Computed values

rev-vdW-DF2 gives Ni(PF3)4 adsorbed on the Si-precovered (13.0 nm⁻²), Ni/Si-terminated (111) surface of NiSi (periodic surface cell of 1.54 square nanometres) (remark: the search may have missed a lower arrangement of the layer) a Ni-P bond length within the adsorbate of 2.10 Å and a F-P bond length within the adsorbate of 1.58 Å. PBEsol on r2SCAN+rVV10 geometries gives Ti-for-Al substitution at the (10-10) 180° domain wall of wurtzite-structure AlN (IDB* (zigzag) domain wall, total defect charge q = +1, one per 93 Å² of wall area, no bowing or kinks during wall motion) (remark: not checked against measurements; uncorrected for its images' field, which can attract the wall) a barrier for the wall to step through the defect (easier direction) of 2.608 eV, a barrier for the wall to step through the defect (harder direction) of 2.638 eV, a highest overall climb for the wall to pass the defect (easier direction) of 2.939 eV and a highest overall climb for the wall to pass the defect (harder direction) of 2.983 eV. r2SCAN + T-matrix and Boltzmann transport gives interstitial titanium in beta-SiC (q = +4, n_def = 1 × 10²⁰ cm⁻³, no scattering by free carriers) (remark: this method missed its lab check on dopants that give free carriers; the defect's scattering is probably a little low; may not be converged in the phonon mesh) a lattice thermal conductivity at 200 K of 341 W/(m K), a lattice thermal conductivity at 400 K of 174 W/(m K) and a lattice thermal conductivity at 600 K of 122 W/(m K). rev-vdW-DF2 gives gaseous Ba(C5Me5)2(C4H13N3) (C4H13N3 has SMILES NCCNCCN) (from the crystal with space group C2/c, 4 formula units per primitive cell, an ordered model of a disordered crystal) a dipole moment of 7.06 D, a mean Ba-C bond length of 3.017 Å and a mean Ba-N bond length of 2.932 Å. ωB97M-V//PBE0-D3(BJ) predicts that the gas-phase reaction InCpMe2 → InCpMe + Me (remark: not checked against measurements) has a bond dissociation enthalpy at 298 K of 253.5 kJ/mol, a Gibbs energy of reaction at 298 K and 1 bar of 202 kJ/mol, a Gibbs energy of reaction at 500 K and 1 bar of 167 kJ/mol and a Gibbs energy of reaction at 700 K and 1 bar of 132 kJ/mol. r2SCAN+rVV10 gives the reaction Si-O + HF → Si-F + H-O of one molecule with one Si-O bond in SiOₓ (amorphous, x = 1.5, cell formula Si44O66) (initial state with the molecule next to one representative site: d(Si–O) = 1.64 Å, ∠Si–O–Si = 124°, attacked Si neighbors 4 O, leaving O neighbors 2 Si) (remark: the glass is a bond-switching model) a Bader charge of the attacked Si of 3.25 e, a Bader charge of the leaving O of -1.64 e, a Bader charge of the molecule's F of -0.80 e and a Bader charge of the transferred H of 0.76 e. r2SCAN+rVV10//rev-vdW-DF2 predicts that SiF3N(CH3)2* dissociation to SiF2N(CH3)2* + F* on Si-terminated IrSi(011) (cell axes ordered b < a < c) (remark: the same calculation in rev-vdW-DF2 missed its lab check; the saddle is mainly another motion than the bond's breaking) has an activation barrier from the adsorbed reactant of 0.16 eV and an energy of the transition state relative to the gas-phase reactant of -1.11 eV. r2SCAN predicts that C on O's site next to Mg on Hf's site in HfZrO4 (Pc) (polar orthorhombic phase, Hf and Zr in alternate (001) planes, charge +2, on the O site with 2 Hf at 2.04 to 2.13 Å and 1 Zr at 2.17 Å, atom: O with 1 C at 1.30 Å, 1 Mg at 2.12 Å, 1 Zr at 2.38 Å and 1 Hf at 2.89 Å, 1.3 Å from the defect) has a Bader charge of O (ground state) of -1.31 e and a change in the Bader charge of O (from the perfect crystal) of 0.01 e. ωB97X-D3(BJ) gives the transition state of the gas-phase oxidative addition Rh(C2H4)Cp + H2O → RhH(C2H4)Cp(OH) (singlet pathway) a magnitude of the imaginary frequency of 1074 cm-1 and a total Hirshfeld charge on the first reactant's atoms of 0.19 e. transition-state theory on r2SCAN+rVV10 (no better than guessing on published processes) gives the initial uptake of tetraisopropoxohafnium with no inhibitor on bare Cu(111) vs. a-Al2O3 (7.2 OH/nm²) (10 Pa precursor partial pressure) (remark: this method missed its lab check on sticking probabilities; first steps on ideal surfaces, not a film's selectivity; one patch of a glass that a learned potential made; the slab has a lower form; this approach missed its lab check on selectivity; uptake on Al2O3 may be too high; uptake on Cu(111) may be too high) a log10 of the uptake rate on Cu(111) over that on Al2O3 (150 °C) of 0.0, a log10 of the uptake rate on Cu(111) over that on Al2O3 (250 °C) of 0.0 and a log10 of the uptake rate on Cu(111) over that on Al2O3 (350 °C) of -0.1. PBEsol ΔSCF on r2SCAN+rVV10 geometries gives a surface N atom (bonded to 2 H and Si, and to Mg of the adsorbate; level with the adsorbate-free surface's top heavy atom; one of 2 alike) beside intact adsorbed MgCp2 on Si(100)-(2×1) with every dimer capped by one NH2 and one H, the NH2 groups aligned on one side of the row (θ = 0.85 nm⁻²) (remark: its lab check passed, but had no case like this; partly dissociated, with a bond stretched by over 18%) a core-level N 1s binding energy (from the vacuum level of the adsorbate-free surface, calibrated to one measured line) of 402.64 eV. HSE06 on r2SCAN geometries predicts that an O atom (bonded to 3 Ga at 1.86 to 1.90 Å) in amorphous oxide of Ga and Zn in the atomic ratio 2:1 (sample 1, generated by quenching, no defect introduced) (remark: such values missed their lab check; a learned potential made the glass) has a quadrupole coupling C_Q of ¹⁷O of 5.17 MHz.